First-principles data

formula & theory & remark & result \\
\hline
Mo(c-CCHCHCHCHCH)* → Mo* + c-CCHCHCHCHCH* on Mo(111) & harmonic transition-state theory on RPBE//rev-vdW-DF2 & no saddle was found on the path & 200 °C forward rate constant, log10(k/s⁻¹) 1.6; 300 °C forward rate constant, log10(k/s⁻¹) 3.9; 400 °C forward rate constant, log10(k/s⁻¹) 5.5; log10 of the backward rate constant in site⁻¹ s⁻¹ at 300 °C and unit coverages 9.7 \\
reaction W((CH3)3CN)2(N(CH3)2)* → W((CH3)3CN)2* + N(CH3)2* on W(110) & harmonic transition-state theory on r2SCAN+rVV10//rev-vdW-DF2 & the same calculation in rev-vdW-DF2 missed its lab check on barriers & 200 °C forward rate constant, log10(k/s⁻¹) 2.3; 300 °C forward rate constant, log10(k/s⁻¹) 4.1; 400 °C forward rate constant, log10(k/s⁻¹) 5.3; log10 of the backward rate constant in site⁻¹ s⁻¹ at 300 °C and unit coverages -0.4 \\
the reaction cyclo[CH(O)CH2CHCHCHCH]* + O* → cyclo[CCHCH2CH(O)CHCH]* + OH* on Ru(10-15) & harmonic transition-state theory on RPBE//rev-vdW-DF2 & - & base-10 logarithm of the per-site forward rate constant in s⁻¹ at 200 °C and unit coverages -1.0; base-10 logarithm of the per-site forward rate constant in s⁻¹ at 300 °C and unit coverages 1.4; base-10 logarithm of the per-site forward rate constant in s⁻¹ at 400 °C and unit coverages 3.2; log10 of the backward rate constant in site⁻¹ s⁻¹ at 300 °C and unit coverages 6.4 \\
step in which adsorbed CH$_{2}$CCCHCHC and adsorbed O react to give adsorbed CHCCCHCHC and adsorbed OH on Rh(211) & harmonic transition-state theory on RPBE//rev-vdW-DF2 & - & base-10 logarithm of the per-site forward rate constant in s⁻¹ at 200 °C and unit coverages 0.3; base-10 logarithm of the per-site forward rate constant in s⁻¹ at 300 °C and unit coverages 2.5; base-10 logarithm of the per-site forward rate constant in s⁻¹ at 400 °C and unit coverages 4.2; log10 of the backward rate constant in site⁻¹ s⁻¹ at 300 °C and unit coverages -0.8 \\
elementary step CH$_{2}$CH$_{2}$I* + * → CH$_{2}$CHI* + H* on Ir(111) & harmonic transition-state theory on RPBE//rev-vdW-DF2 & - & 200 °C forward rate constant, log10(k/s⁻¹) 0.7; 300 °C forward rate constant, log10(k/s⁻¹) 2.9; 400 °C forward rate constant, log10(k/s⁻¹) 4.5; log10 of the backward rate constant in site⁻¹ s⁻¹ at 300 °C and unit coverages 3.6 \\
surface decomposition of CH$_{3}$N* to CH$_{3}$* + N* on the Si termination of tetragonal-phase MoSi$_{2}$(112) & harmonic transition-state theory on optB88-vdW//rev-vdW-DF2 & the same calculation in rev-vdW-DF2 missed its lab check on barriers & 200 °C forward rate constant, log10(k/s⁻¹) -6.1; 300 °C forward rate constant, log10(k/s⁻¹) -2.5; 400 °C forward rate constant, log10(k/s⁻¹) 0.0 \\
Pt(CH$_{3}$)(CO)$_{2}$* → Pt(CH$_{3}$)(CO)* + CO* step on the Si-terminated PtSi(011) surface, indexed with b < a < c & harmonic transition-state theory on optB88-vdW//rev-vdW-DF2 & the same calculation in rev-vdW-DF2 missed its lab check on barriers & 200 °C forward rate constant, log10(k/s⁻¹) 11.1; 300 °C forward rate constant, log10(k/s⁻¹) 11.5; 400 °C forward rate constant, log10(k/s⁻¹) 11.8 \\
SiH$_{3}$OCH(CH$_{3}$)$_{2}$_ad → SiH$_{2}$OCH(CH$_{3}$)$_{2}$_ad + H_ad on TiSi$_{2}$(021) (C49 phase, Si termination, axes b > c > a) & harmonic transition-state theory on optB88-vdW//rev-vdW-DF2 & the same calculation in rev-vdW-DF2 missed its lab check on barriers; the barrier may be too low, as DFT didn't follow the whole path & 200 °C forward rate constant, log10(k/s⁻¹) 10.3; 300 °C forward rate constant, log10(k/s⁻¹) 10.6; 400 °C forward rate constant, log10(k/s⁻¹) 10.8; log10 of the backward rate constant in site⁻¹ s⁻¹ at 300 °C and unit coverages 3.2; log10 of the reaction probability per incident gas molecule at 300 °C -1.3 \\
SiF$_{2}$I* → SiF$_{2}$* + I* on the Si-terminated Mo$_{3}$Si(110) surface & harmonic transition-state theory on r2SCAN+rVV10//rev-vdW-DF2 & the same calculation in rev-vdW-DF2 missed its lab check on barriers & 200 °C forward rate constant, log10(k/s⁻¹) 9.7; 300 °C forward rate constant, log10(k/s⁻¹) 10.2; 400 °C forward rate constant, log10(k/s⁻¹) 10.6; log10 of the backward rate constant in site⁻¹ s⁻¹ at 300 °C and unit coverages 11.5 \\